At the LAK level, calcium disilicide (CaSi2) in #225 shows a density of states within about 0.2 eV of the Fermi energy of 0.430 states/eV per atom, a ⟨vF⟩ of 6.017 10⁵ m/s and a relative energy vs. the R-3m polymorph of 1067 meV atom⁻¹.

According to PBE+D3(BJ), VWS4 in #187 (under biaxial strain of +1.5% in the (10-10) plane) has a density of states within about 0.2 eV of the Fermi energy of 0.291 states/eV per atom, a spin polarization near the Fermi level of -38.89 %, a maximum local spin moment of 0.634 μ_B, an energy relative to the unstrained structure of 3.250 meV atom⁻¹ and an average of the two in-plane principal stresses (tension taken as positive) of 1.961 GPa.

According to r2SCAN meta-GGA, ordered InAs0.5Sb0.5 in #166 has a density of states within about 0.2 eV of the Fermi energy of 0.518 states/eV per atom.

At the DFT-LDA level, TaWSe2Te2 in P-6m2 (+0.75% biaxial strain in the (0001) plane) shows a density of states within about 0.2 eV of the Fermi energy of 0.809 states/eV per atom.

At the DFT-LDA level, Al3Co4Si in #146 shows a density of states within about 0.2 eV of the Fermi energy of 0.869 states/eV per atom, a spin polarization near the Fermi level of -7.97 % and a maximum local spin moment of 0.396 μ_B.

At the DFT-LDA level, a freestanding sheet of VHfSe4 (in-plane strain: +4%, biaxial) shows a density of states within about 0.2 eV of the Fermi energy of 0.602 states/eV per atom, a spin polarization near the Fermi level of 87.73 % and a maximum local spin moment of 1.097 μ_B.

According to DFT-LDA, PdPTe in Cm has a density of states within about 0.2 eV of the Fermi energy of 0.425 states/eV per atom and a ⟨vF⟩ of 7.553 10⁵ m/s.

According to GGA-PBEsol, AgMo in #65 (under biaxial strain of +1% in the (100) plane) has a density of states within about 0.2 eV of the Fermi energy of 0.711 states/eV per atom and a ⟨vF⟩ of 5.445 10⁵ m/s.

At the GGA-PBE level, silver indium oxide (AgInO2) in #160 (remark: doubtful) shows a density of states within about 0.2 eV of the Fermi energy of 0.036 states/eV per atom.

At the MS2 level, SnNbSe2Te2 in #187 (3 GPa) shows a density of states within about 0.2 eV of the Fermi energy of 0.479 states/eV per atom.

According to revPBE, AlB2-type TiB2 in P6/mmm (-3% biaxial strain in the (11-20) plane) has a density of states within about 0.2 eV of the Fermi energy of 0.112 states/eV per atom.

According to r2SCAN meta-GGA, B27 titanium monosilicide (+3.6% equibiaxial strain in (001), other strain components zero) (remark: doubtful) has a density of states within about 0.2 eV of the Fermi energy of 0.304 states/eV per atom.

According to GGA-PBE, dyscrasite (Ag3Sb) in #25 (under biaxial strain of +1% in the (100) plane) has a density of states within about 0.2 eV of the Fermi energy of 0.310 states/eV per atom and an average of the two in-plane principal stresses (tension taken as positive) of 0.958 GPa.

At the rVV10 level, VScBr6 in #162 (uniaxial ε_[1-100] = +2%, ε⊥ = 0) shows a density of states within about 0.2 eV of the Fermi energy of 0.736 states/eV per atom, a spin polarization near the Fermi level of 100 %, a maximum local spin moment of 1.823 μ_B, an energy relative to the unstrained structure of 0.845 meV atom⁻¹ and a uniaxial stress σ (positive in tension) of 0.454 GPa.

At the LAK level, SrInBi in P63/mmc (on the lattice of SrAgBi) shows a density of states within about 0.2 eV of the Fermi energy of 0.522 states/eV per atom.

According to r2SCAN meta-GGA, rhodium silicide (RhSi) in #14 (under biaxial strain of -1.5% in the (100) plane) (remark: doubtful) has a density of states within about 0.2 eV of the Fermi energy of 0.064 states/eV per atom.

According to GGA-PBEsol, VMoN2 in P-6m2 (-1% biaxial strain in the (0001) plane) has a density of states within about 0.2 eV of the Fermi energy of 0.492 states/eV per atom, an energy relative to the unstrained structure of 4.112 meV atom⁻¹ and an average of the two in-plane principal stresses (tension taken as positive) of -7.233 GPa.

According to vdW-DF-cx, Mo2Nb in #69 has a density of states within about 0.2 eV of the Fermi energy of 0.533 states/eV per atom, a ⟨vF⟩ of 8.041 10⁵ m/s, a G_VRH of 105.1 GPa, a Young's modulus (Voigt–Reuss–Hill average) of 276.5 GPa, a Poisson's ratio (Hill) of 0.315 and a longitudinal sound velocity vl (polycrystalline) of 6.309 km s⁻¹.

According to vdW-DF-cx, K2NiF4-type CrSr2O4 has a density of states within about 0.2 eV of the Fermi energy of 0.371 states/eV per atom, a spin polarization near the Fermi level of 89.70 % and a maximum local spin moment of 1.733 μ_B.

At the GFN1-xTB (tight binding) level, NbSi3C4 in #156 shows a density of states within about 0.2 eV of the Fermi energy of 0.541 states/eV per atom, a G_VRH of 88.58 GPa, a Young's modulus (Voigt–Reuss–Hill average) of 226.7 GPa, a second-order elastic constant C11 of 324.1 GPa, a second-order elastic constant C12 of 117.2 GPa and a second-order elastic constant C13 of 79.93 GPa.

According to r2SCAN meta-GGA, Al2FeRu in #123 (6 GPa) has a density of states within about 0.2 eV of the Fermi energy of 0.755 states/eV per atom, a ⟨vF⟩ of 3.736 10⁵ m/s, a spin polarization near the Fermi level of -51.54 % and a maximum local spin moment of 1.895 μ_B.

At the revPBE level, TiTaN2 in #123 (under biaxial strain of +1.6% in the (001) plane) shows a density of states within about 0.2 eV of the Fermi energy of 0.463 states/eV per atom, a ⟨vF⟩ of 8.071 10⁵ m/s and an average of the two in-plane principal stresses (tension taken as positive) of 10.48 GPa.

According to GGA-PBE, PbRuS4 in #65 (lattice fixed to that of RuPtS4) has a density of states within about 0.2 eV of the Fermi energy of 0.775 states/eV per atom.

At the GGA-PBE level, MgPtO2 in R-3m shows a density of states within about 0.2 eV of the Fermi energy of 0.917 states/eV per atom and a ⟨vF⟩ of 2.616 10⁵ m/s.